Simulation summary

crystal	symmetry	theory	result	experimental value
α-W2C	P-3m1	r²SCAN	density 16.82 g/cm³; energy above competing phases 184 meV/atom; cohesive energy 7.78 eV/atom; states at Fermi level 0.45 per eV per atom	density = 17.2 g/cm³ (Mo2C type, pycnometer); W2C (hexagonal): cohesive energy = 8.44 eV per atom (atomization energy from thermochemical data at 298 K)
mercuric tungstate	C2/c	r²SCAN	density 9.07 g/cm³; energy above competing phases -29 meV/atom; cohesive energy 5.00 eV/atom	density = 9.212 g/cm³ (monoclinic)
Ru₂SrP₂	I4/mmm	r²SCAN	density 6.33 g/cm³; energy above competing phases -221 meV/atom; states at Fermi level 0.31 per eV per atom	-
Lu3Ru3GeAs2	P-62m	r²SCAN	density 11.21 g/cm³; energy above competing phases -4 meV/atom; cohesive energy 5.63 eV/atom; states at Fermi level 0.24 per eV per atom	-
AuPd₃H	Pm-3m	GGA-PBE	density 12.96 g/cm³; energy above competing phases -19 meV/atom; cohesive energy 3.38 eV/atom; states at Fermi level 0.74 per eV per atom	-
Nb₈Ca₃Sr₄O₂₄	Pm	r²SCAN	density 5.27 g/cm³; energy above competing phases 41 meV/atom; cohesive energy 6.50 eV/atom; states at Fermi level 0.25 per eV per atom	-
tristrontium tellurate	P2₁/c	r²SCAN	density 5.59 g/cm³; energy above competing phases -184 meV/atom; cohesive energy 5.03 eV/atom	-
Ac₄GdS₅	I4/m	r2SCAN+rVV10	density 7.60 g/cm³; energy above competing phases 35 meV/atom; cohesive energy 5.80 eV/atom; states at Fermi level 0.52 per eV per atom	-
YNaRb₂Sb₂	P-4m2	r2SCAN+rVV10	density 3.87 g/cm³; energy above competing phases 9 meV/atom; cohesive energy 2.95 eV/atom	-
ZrVO₇P	P2₁3	r²SCAN	density 2.90 g/cm³; energy above competing phases -6 meV/atom; cohesive energy 6.24 eV/atom	-
BaTlI₃	P4/nmm	r2SCAN+rVV10	density 5.58 g/cm³; energy above competing phases 35 meV/atom; cohesive energy 3.30 eV/atom	-
AuCu3-type In₃Y	-	r²SCAN	density 7.33 g/cm³; energy above competing phases -98 meV/atom; cohesive energy 3.36 eV/atom; states at Fermi level 0.49 per eV per atom	-